DFT results

| compound | symmetry | case | method | remark | result |
|---|---|---|---|---|---|
| Co2Sm3Ge4 | No. 12 | - | r²SCAN | - | Δω = ω(compressed) − ω_0 of the highest Raman-active mode at 1% linear compression 13.6 cm-1 |
| SnGa4Sb2Se | No. 121 | temperature: 600, bands: hse06, doping: 19 | r²SCAN's bands fitted to HSE06's (with spin-orbit coupling) | - | band gap (+) or band overlap (−) of the band structure used, in HSE06 with SOC 0.58 eV |
| Sr3SbN | P63/mmc | - | AMSET (on HSE06's bands) | - | electron mobility (μ_e) in the PD 37.9 cm²/Vs; hole mobility in the photodiode 75.7 cm²/Vs |
| Zn3K2SiAs4 | No. 21 | - | r²SCAN | - | computed minimum vertical gap between the valence and conduction bands 0.59 eV |
| G-type lanthanum pyrosilicate | - | - | r²SCAN | - | G 41 GPa; E 107 GPa |
| PbY2Te4 | P2/m | - | r²SCAN+rVV10 | - | V/N 35.3 Å³ per atom |
| bismuth indate (BiInO3) | No. 33 | - | HSE06 | without LO-TO splitting | top zone-centre optical mode 607 cm-1 |
| Ga4Ti2Sc | No. 139 | - | r²SCAN | - | total magnetic moment per atom 0.00 μB per atom |